Calculated properties

Formula	Symmetry	Functional	Remark	Result
Nb2OCl7	Cm, monoclinic	r2SCAN+D4	-	energy of formation -1.76 eV per atom
NaSr2Cu2I2	P-6m2, hexagonal	GGA-PBEsol	-	phonon-limited resistivity at 300 K along the best direction 19.46 μΩ cm; ratio of the highest to the lowest resistivity by direction 20.60; resistivity at 300 K of a square wire 8 nm wide 36.1 μΩ cm
RbCu2RhBr6	P-31m, trigonal	r2SCAN+rVV10	-	calculated least direct gap 0.55 eV
Y2Rh4PbBi	R-3m, rhombohedral	r²SCAN	the magnetic order is undecided	largest atomic moment 0.45 μB; magnetisation 0.00 T; size of the spin polarisation at Fermi level 0.0 %; lead of parallel spins over the best other order -2 meV per magnetic atom